LDA predicts that a neutral bismuth-on-magnesium antisite defect (site 5 of 5) in Mg₁₂In₃Bi in P4/mmm, No. 123 (32-atom cell, from the pure elements) (remark: doubtful: it includes the strain energy of another functional's geometry) has a defect formation enthalpy ΔH_f of 0.09 eV.
r2SCAN gives a neutral aluminum vacancy defect (site 4 of 4) in Sc₂GaAl₅N₈ in Cm, No. 8 (64-atom cell, from the pure elements) a defect formation enthalpy ΔH_f of 9.02 eV.
PBEsol gives a neutral interstitial hydrogen atom in CaCu₁₁Si in P-1, No. 2 (26-atom cell, from the pure elements) a defect formation enthalpy ΔH_f of -0.14 eV.
r²SCAN+D3(BJ)-ATM gives a neutral nitrogen vacancy defect (site 3 of 4) in Hf₅VC₂N₄ in P3m1, No. 156 (48-atom cell, from the pure elements) (remark: doubtful: it includes the strain energy of another functional's geometry) a defect formation enthalpy ΔH_f of 3.51 eV.
PBEsol predicts that a neutral bismuth vacancy defect (site 1 of 2) in a sheet of Bi₂O₂BrI (24-atom cell, from the pure elements) (remark: doubtful) has a defect formation enthalpy ΔH_f of 5.72 eV.
r2SCAN predicts that a neutral scandium vacancy defect in YSc₂AlN₄ in C2/m, No. 12 (32-atom cell, from the pure elements) has a defect formation enthalpy ΔH_f of 9.16 eV.
r2SCAN predicts that a neutral Pt vacancy (next to 4 Al, 4 Mn and 4 Ti) in Ti2MnPt2PdAl2 in P-4m2 (32-atom cell, from the pure elements) (remark: doubtful: it includes the strain energy of another functional's geometry) has a defect formation enthalpy ΔH_f of 2.98 eV.
r²SCAN+rVV10 predicts that a neutral S interstitial in Pb8SSe7 in Pmmm (32-atom cell, from the pure elements) has a defect formation enthalpy ΔH_f of 1.37 eV.
rev-vdW-DF2 gives a neutral platinum vacancy defect in Ru₃PtPd₂Si₃ in Pm, No. 6 (36-atom cell, from the pure elements) (remark: doubtful: it includes the strain energy of another functional's geometry) a defect formation enthalpy ΔH_f of 1.22 eV.
optPBE-vdW gives a neutral indium-on-titanium antisite defect in Ti₃Rh₂In₃ in P-62m, No. 189 (24-atom cell, from the pure elements) (remark: doubtful: it includes the strain energy of another functional's geometry) a defect formation enthalpy ΔH_f of 1.54 eV.
r2SCAN gives a neutral interstitial hydrogen atom in nickel digermanide in Fm-3m, No. 225 (24-atom cell, Ge-rich) a defect formation enthalpy ΔH_f of 1.32 eV.
HSE06 gives a neutral Y vacancy (next to 1 In and 5 Se) in Y5InSe4 in I4/m (30-atom cell, from the pure elements) (remark: doubtful: it includes the strain energy of another functional's geometry) a defect formation enthalpy ΔH_f of 1.84 eV.